Simulation summary

Fe2Si [P-3m1]; r2SCAN; net spin moment 0.0 μB per atom
Ba2Ag2AsP [P-6m2], electrons; r2SCAN + spin-orbit coupling (remark: The undoped crystal's own electrons and holes change the coefficient by 10 μV/K or more up to 10¹⁹ per cm³ at 600 K and up to 10¹⁹ at 900 K, and the second set's often at heavier doping and lower temperature too. Those values, of which some even have their sign reversed, hang on the gap, and on giving electrons and holes the same relaxation time. r2SCAN usually makes a gap too narrow. HSE06 gives these bands a gap of 0.74 eV); thermoelectric power at 600 K and a carrier density of 1e+18 cm⁻³ -198 uV/K; thermoelectric power at 600 K and a carrier density of 1e+19 cm⁻³ -466 uV/K; thermoelectric power at 600 K and a carrier density of 1e+20 cm⁻³ -286 uV/K; thermoelectric power at 600 K and a carrier density of 1e+21 cm⁻³ -123 uV/K
tetragonal Sr2MgAu4Al3 [P-4m2]; r2SCAN; intraband plasma frequency Ω_p 4.7 eV; r.m.s. band velocity at the Fermi level 0.60 ×10⁶ m/s; ω_log 8.3 meV; Allen–Dynes root-mean-square phonon frequency ω_2 15 meV; Eliashberg function moment 2∫ω α²F(ω) dω 140 meV²; λ-weighted median phonon energy 7.3 meV
monoclinic PbO2 [C2/m], holes; r2SCAN + spin-orbit coupling (remark: The undoped crystal's own electrons and holes change the coefficient by 10 μV/K or more up to 10¹⁹ per cm³ at 300 K, up to 10²⁰ at 600 K and up to 10²¹ at 900 K, and the second set's often at heavier doping and lower temperature too. Those values, of which some even have their sign reversed, hang on the gap, and on giving electrons and holes the same relaxation time. r2SCAN usually makes a gap too narrow. HSE06 gives these bands a gap of 0.77 eV); thermoelectric power at 300 K and a carrier density of 1e+18 cm⁻³ -146 uV/K; thermoelectric power at 300 K and a carrier density of 1e+19 cm⁻³ 80 uV/K; thermoelectric power at 300 K and a carrier density of 1e+20 cm⁻³ 271 uV/K; thermoelectric power at 300 K and a carrier density of 1e+21 cm⁻³ 143 uV/K